First-principles data

When Ge2Te3 (P-31m) is calculated with Boltzmann equation in r²SCAN+rVV10, the share of the lattice thermal conductivity that is tunnelling between modes at 300 K by the Boltzmann equation in r2SCAN is 6.00 % and the mean width of the phonons, as a share of their frequency, in r2SCAN with dispersion forces at 300 K is 2.6 %.
When CaZn2As2 (P-3m1) is calculated with Boltzmann equation in r²SCAN+rVV10, the share of the lattice thermal conductivity that is tunnelling between modes at 300 K by the Boltzmann equation in r2SCAN is 3.03 %, the ratio of the best direction's lattice thermal conductivity to the worst's at 300 K by the Boltzmann equation in r2SCAN is 1.64, the lattice thermal conductivity in its worst direction at 300 K by the Boltzmann equation in r2SCAN is 3.65 W/(m K), the mean width of the phonons, as a share of their frequency, at 300 K by the Boltzmann equation in r2SCAN is 1.98 % and the mean lattice thermal conductivity in r2SCAN with dispersion forces at 300 K is 5.19 W/(m K).
We ran Boltzmann equation in r²SCAN+rVV10 on LaZnPO (P4/nmm) and found that its share of the lattice thermal conductivity that is tunnelling between modes at 300 K by the Boltzmann equation in r2SCAN is 1.45 %, its ratio of the best direction's lattice thermal conductivity to the worst's at 300 K by the Boltzmann equation in r2SCAN is 2.54, its lattice thermal conductivity in its worst direction at 300 K by the Boltzmann equation in r2SCAN is 4.33 W/(m K), its mean width of the phonons, as a share of their frequency, at 300 K by the Boltzmann equation in r2SCAN is 1.84 % and its mean lattice thermal conductivity at 300 K by the Boltzmann equation in r2SCAN is 8.78 W/(m K).
We ran Boltzmann equation in r²SCAN+rVV10 on CuGa3As2Te2 (P-4m2) and found that its share of the lattice thermal conductivity that is tunnelling between modes at 300 K by the Boltzmann equation in r2SCAN is 0.49 %, its ratio of the best direction's lattice thermal conductivity to the worst's at 300 K by the Boltzmann equation in r2SCAN is 1.60, its lattice thermal conductivity in its worst direction at 300 K by the Boltzmann equation in r2SCAN is 9.76 W/(m K), its mean width of the phonons, as a share of their frequency, in r2SCAN with dispersion forces at 300 K is 0.8 % and its mean lattice thermal conductivity at 300 K by the Boltzmann equation in r2SCAN is 13.63 W/(m K).
We ran Boltzmann equation in r²SCAN on CaRh2O4 (Pnma) and found that its share of the lattice thermal conductivity that is tunnelling between modes at 300 K by the Boltzmann equation in r2SCAN is 3.39 %, its ratio of the best direction's lattice thermal conductivity to the worst's at 300 K by the Boltzmann equation in r2SCAN is 3.39, its lattice thermal conductivity in its worst direction at 300 K by the Boltzmann equation in r2SCAN is 7.41 W/(m K), its mean width of the phonons, as a share of their frequency, at 300 K by the Boltzmann equation in r2SCAN is 1.36 %, its mean lattice thermal conductivity at 300 K by the Boltzmann equation in r2SCAN is 14.43 W/(m K) and its mean lattice thermal conductivity in r2SCAN at 300 K in grains of 20 nm is 5.5 W/(m K).
We ran Boltzmann equation in r²SCAN on monazite-type BiPO4 (P21/c) and found that its share of the lattice thermal conductivity that is tunnelling between modes at 300 K by the Boltzmann equation in r2SCAN is 28.66 %, its ratio of the best direction's lattice thermal conductivity to the worst's at 300 K by the Boltzmann equation in r2SCAN is 1.44, its lattice thermal conductivity in its worst direction at 300 K by the Boltzmann equation in r2SCAN is 1.25 W/(m K), its mean width of the phonons, as a share of their frequency, at 300 K by the Boltzmann equation in r2SCAN is 4.29 % and its mean lattice thermal conductivity in r2SCAN at 300 K is 1.47 W/(m K).
We ran Boltzmann equation in r²SCAN+rVV10 on Bi2OS2 (P4/nmm) and found that its share of the lattice thermal conductivity that is tunnelling between modes at 300 K by the Boltzmann equation in r2SCAN is 8.87 %, its ratio of the best direction's lattice thermal conductivity to the worst's at 300 K by the Boltzmann equation in r2SCAN is 4.16, its lattice thermal conductivity in its worst direction at 300 K by the Boltzmann equation in r2SCAN is 0.94 W/(m K), its mean width of the phonons, as a share of their frequency, at 300 K by the Boltzmann equation in r2SCAN is 4.97 % and its mean lattice thermal conductivity at 300 K by the Boltzmann equation in r2SCAN is 2.91 W/(m K).
When Ca2VO3 (P-3m1) is calculated with Boltzmann equation in r²SCAN, the share of the lattice thermal conductivity that is tunnelling between modes at 300 K by the Boltzmann equation in r2SCAN is 1.01 % and the mean width of the phonons, as a share of their frequency, in r2SCAN at 300 K is 0.8 %.
We ran Boltzmann equation in r²SCAN+rVV10 on CuPdSbS3 (P212121) and found that its share of the lattice thermal conductivity that is tunnelling between modes at 300 K by the Boltzmann equation in r2SCAN is 4.52 %, its ratio of the best direction's lattice thermal conductivity to the worst's at 300 K by the Boltzmann equation in r2SCAN is 1.59, its lattice thermal conductivity in its worst direction at 300 K by the Boltzmann equation in r2SCAN is 2.59 W/(m K), its mean width of the phonons, as a share of their frequency, at 300 K by the Boltzmann equation in r2SCAN is 1.38 % and its mean lattice thermal conductivity at 300 K by the Boltzmann equation in r2SCAN is 3.10 W/(m K).
When SrGaN (P4/nmm) is calculated with Boltzmann equation in r²SCAN, the share of the lattice thermal conductivity that is tunnelling between modes at 300 K by the Boltzmann equation in r2SCAN is 6.19 % and the mean width of the phonons, as a share of their frequency, in r2SCAN at 300 K is 4.3 %.
When MgCdSi2As4 (I-4) is calculated with Boltzmann equation in r²SCAN, the share of the lattice thermal conductivity that is tunnelling between modes at 300 K by the Boltzmann equation in r2SCAN is 0.69 %, the ratio of the best direction's lattice thermal conductivity to the worst's at 300 K by the Boltzmann equation in r2SCAN is 1.13, the lattice thermal conductivity in its worst direction at 300 K by the Boltzmann equation in r2SCAN is 9.48 W/(m K), the mean width of the phonons, as a share of their frequency, at 300 K by the Boltzmann equation in r2SCAN is 0.73 % and the mean lattice thermal conductivity in r2SCAN at 300 K is 10.3 W/(m K).
When Be2Sn2As3P (C2) is calculated with Boltzmann equation in r²SCAN+rVV10, the share of the lattice thermal conductivity that is tunnelling between modes at 300 K by the Boltzmann equation in r2SCAN is 0.12 %, the ratio of the best direction's lattice thermal conductivity to the worst's at 300 K by the Boltzmann equation in r2SCAN is 1.06, the lattice thermal conductivity in its worst direction at 300 K by the Boltzmann equation in r2SCAN is 24.06 W/(m K), the mean width of the phonons, as a share of their frequency, at 300 K by the Boltzmann equation in r2SCAN is 0.40 % and the mean lattice thermal conductivity at 300 K by the Boltzmann equation in r2SCAN is 25.01 W/(m K).
We ran Boltzmann equation in r²SCAN on Cu2AlBS4 (I-4) and found that its share of the lattice thermal conductivity that is tunnelling between modes at 300 K by the Boltzmann equation in r2SCAN is 2.02 %, its ratio of the best direction's lattice thermal conductivity to the worst's at 300 K by the Boltzmann equation in r2SCAN is 1.19, its lattice thermal conductivity in r2SCAN at 300 K in the worst direction is 6.73 W/(m K), its mean width of the phonons, as a share of their frequency, at 300 K by the Boltzmann equation in r2SCAN is 2.00 % and its mean lattice thermal conductivity at 300 K by the Boltzmann equation in r2SCAN is 7.17 W/(m K).
We ran Boltzmann equation in r²SCAN on SrTa4O11 (P6322) and found that its share of the lattice thermal conductivity that is tunnelling between modes at 300 K by the Boltzmann equation in r2SCAN is 27.94 %, its ratio of the best direction's lattice thermal conductivity to the worst's at 300 K by the Boltzmann equation in r2SCAN is 1.87, its lattice thermal conductivity in its worst direction at 300 K by the Boltzmann equation in r2SCAN is 1.83 W/(m K), its mean width of the phonons, as a share of their frequency, at 300 K by the Boltzmann equation in r2SCAN is 4.48 % and its mean lattice thermal conductivity in r2SCAN at 300 K is 2.36 W/(m K).
When Hg3BeS4 (I-42m) is calculated with Boltzmann equation in r²SCAN, the share of the lattice thermal conductivity that is tunnelling between modes at 300 K by the Boltzmann equation in r2SCAN is 31.76 %, the ratio of the best direction's lattice thermal conductivity to the worst's at 300 K by the Boltzmann equation in r2SCAN is 1.27, the lattice thermal conductivity in its worst direction at 300 K by the Boltzmann equation in r2SCAN is 0.51 W/(m K), the mean width of the phonons, as a share of their frequency, at 300 K by the Boltzmann equation in r2SCAN is 7.73 %, the mean lattice thermal conductivity at 300 K by the Boltzmann equation in r2SCAN is 0.60 W/(m K) and the mean lattice thermal conductivity in r2SCAN at 300 K in grains of 20 nm is 0.438 W/(m K).
We ran Boltzmann equation in r²SCAN+rVV10 on MgZnTeS (R3m) and found that its share of the lattice thermal conductivity that is tunnelling between modes at 300 K by the Boltzmann equation in r2SCAN is 0.59 %, its ratio of the best direction's lattice thermal conductivity to the worst's at 300 K by the Boltzmann equation in r2SCAN is 1.52, its lattice thermal conductivity in its worst direction at 300 K by the Boltzmann equation in r2SCAN is 11.50 W/(m K), its mean width of the phonons, as a share of their frequency, at 300 K by the Boltzmann equation in r2SCAN is 0.85 % and its mean lattice thermal conductivity at 300 K by the Boltzmann equation in r2SCAN is 15.50 W/(m K).